Simulation summary

Task: estimate the DD-PBE0 on HSE06 geometries result for N incorporated on the O sublattice neighboring Y incorporated on the Zr sublattice in zircon-type ZrSiO$_{4}$ (charge 0, spin 1, about Cs symmetry, nucleus: Y with 7 O at 2.20 to 2.38 Å and 1 N at 2.69 Å, part of the defect, 2.69 Å from the atom with the most spin).
Answer: net spin on the atom (in its Voronoi cell) 0.013 electrons

Task: estimate the r2SCAN on HSE06 geometries result for Ca incorporated on the Ga sublattice neighboring N incorporated on the O sublattice in β-Ga$_{2}$O$_{3}$ [C2/m] (charge +3, spin 1/2, on the O site with 3 Ga at a mean 1.91 Å and the Ga site with 6 O at a mean 2.00 Å, about C1 symmetry, nucleus: O with 1 N at 1.36 Å and 2 Ga at 2.02 to 2.15 Å, 1.36 Å from the atom with the most spin).
Answer: net spin on the atom (in its Voronoi cell) 0.122 electrons